{"compound": "Tl₂PtBr₄Cl₂", "space_group": "C2/m", "method": "r2SCAN with spin–orbit coupling", "VB spin splitting [meV]": 0.00, "spin-splitting coefficient αVB [eV Å]": 0.00, "conduction band spin-splitting energy [meV]": 0.00, "k-linear conduction-band spin-splitting coefficient [eV Å]": 0.00}
{"compound": "CaAl4Se7", "space_group": "Pmn21", "method": "r2SCAN with spin–orbit coupling", "VB spin splitting [meV]": 3, "conduction band spin-splitting energy [meV]": 0.00, "k-linear conduction-band spin-splitting coefficient [eV Å]": 0.05}